DFT results

Crystal, Symmetry, Case, Method, Remark, Result
Ti2InN MAX phase(10-10) surface, -, t_film = 13.2 Å, r²SCAN, -, mean distance to the nearest neighbour 2.279 Å; distance between the film's outermost nuclei 13.02 Å; shortest distance between two atoms 1.998 Å
Pu2Rh2In(100) surface, P4/mbm, t_film = 11.1 Å, r²SCAN, -, magnetic moment 2.05 μB per atom
Mn8FeNi3As4, P-43m, -, optPBE-vdW, doubtful: it includes the strain energy of another functional's geometry, formation energy 0.04 eV per atom
ScNiSn(110) surface, F-43m, t_film = 4.3 Å, LDA, -, surface energy 1.70 J/m²
Ba2PbB6O12, R-3, "La_Ba, 1 out of 4", r2SCAN+rVV10, -, substitution energy 0.86 eV
bcc vanadium(10-10) surface, -, t_film = 11.1 Å, LDA, -, density of states within about 0.2 eV of the Fermi level 1.698 states/eV per atom
ZrIr4Sn6, I-42m, "(001) surface, 4.8 Å film", SOGGA, -, density of states within about 0.2 eV of the Fermi level 0.645 states/eV per atom
RbMgBiCl6, P312, -, r²SCAN, -, lattice constant a 6.819 Å; lattice constant c 7.195 Å
Na2Li2HfO4, C2/m, -, vdW-DF2, -, calculated band gap 3.34 eV
InAl5N4As2, R3, -, HSE06, -, calculated widest gap near the Fermi level 1.395 eV; calculated gap between filled and empty levels 1.395 eV
Ag2Zn7, P-31m, "Ni_Ag, 1 out of 6", LDA, doubtful: it includes the strain energy of another functional's geometry, substitution energy -0.42 eV
Au3Cu3Ga(0001) surface, P63/m, t_film = 9.0 Å, SevenNet-0 (machine-learned potential), -, surface energy 0.74 J/m²